{"compound": "BaSr3O3", "space_group": "Imm2", "system": "-1% biaxial strain in the (001) plane", "method": "BEEF-vdW", "hole effective mass (harmonic mean over directions) [m_0]": 0.568}